{"compound": "V_O + 2 H near the amorphous SiO2/amorphous InGaZnO4 interface, model 2", "system": "1.2 Å into the amorphous InGaZnO4 from interface 1", "method": "HISS", "remark": "one site in one model; a metastable level in HSE06; the passivant doesn't stay bonded at the defect; includes a wider rearrangement of the stack; the same calculation in HSE06 missed its lab check", "transition level above valence band of amorphous InGaZnO4 (+3/+2) [eV]": 1.77}